{"formula": "Pt3Ga2", "sg": "R-3m", "case": "(0001) surface", "xc": "DFT (r2SCAN)", "work function [eV]": 4.9}
{"formula": "V3AlH", "sg": "P4_2/mnm", "case": "(311) surface", "xc": "DFT (r2SCAN)", "work function [eV]": 4.1}
{"formula": "Si5As2", "sg": "C2/m", "case": "(20-1) surface", "xc": "DFT (r2SCAN)", "work function [eV]": 4.7}
{"formula": "BaNb3O6", "sg": "P-62m", "case": "(0001) surface", "xc": "DFT (PBEsol)", "work function [eV]": 1.1}
{"formula": "Sr21Nd6O26", "sg": "I4/mmm", "case": "(110) surface", "xc": "DFT (r2SCAN)", "work function [eV]": 2.9}
{"formula": "In2BiTe", "sg": "P4/mmm", "case": "(210) surface", "xc": "r2SCAN+rVV10", "work function [eV]": 4.3}
{"formula": "Rb2GeH2", "sg": "P-1", "case": "(011) surface", "xc": "DFT (r2SCAN)", "work function [eV]": 2.1}
{"formula": "MnB4", "sg": "P6_3/mmc", "case": "(20-21) surface", "xc": "DFT (r2SCAN)", "work function [eV]": 4.9}
{"formula": "VNiBe2", "sg": "Fm-3m", "case": "(110) surface", "xc": "DFT (PBEsol)", "work function [eV]": 4.7}
{"formula": "Ba2CdTaO6", "sg": "Fm-3m", "case": "(100) surface", "xc": "r2SCAN+rVV10", "work function [eV]": 4.3}
{"formula": "NbMo2Tc3", "sg": "P-3m1", "case": "(10-13) surface", "xc": "r2SCAN+rVV10", "work function [eV]": 4.4}
{"formula": "Si2O3", "sg": "R-3c", "case": "(01-15) surface", "xc": "DFT (r2SCAN)", "work function [eV]": 4.8}
{"formula": "ScNiZn", "sg": "Cmcm", "case": "(001) surface, without spin polarization", "xc": "DFT (r2SCAN)", "work function [eV]": 4.1}
{"formula": "CoGe2", "sg": "Fm-3m", "case": "(110) surface, without spin polarization", "xc": "DFT (r2SCAN)", "work function [eV]": 4.8}
{"formula": "CoNi3", "sg": "P6_3/mmc", "case": "(10-10) surface", "xc": "DFT (r2SCAN)", "work function [eV]": 4.8}
{"formula": "Ga4SnSb3", "sg": "I-42m", "case": "(101) surface", "xc": "DFT (r2SCAN)", "work function [eV]": 4.4}